Crystal	Space group	Case	Theory	Result
monoclinic cadmium mercury zinc sulfide Cd₄Hg₃ZnS₈	Pm, #6	-	LDA	calculated maximum bandgap in the neighbourhood of the Fermi energy 0.249 eV; calculated gap between the highest occupied and lowest unoccupied levels 0.249 eV
orthorhombic barium magnesium fluoride BaMgF₄	Cmcm, #63	Cu dopant on a Mg site (CuMg), 1 of 4 replaced	r2SCAN	net spin magnetisation per cell 1 μB; maximum local spin moment 0.789 μB
orthorhombic MgH₂OCl₂(100) surface	Pnma, #62	8.8 Å thick layer	N12-SX	electron affinity χ 1.96 eV
monoclinic Au₂CuSn₄ intermetallic	C2/m, #12	-	PET-MAD-S 1.6 (machine-learned potential)	atomic volume 22.7 Å³ per atom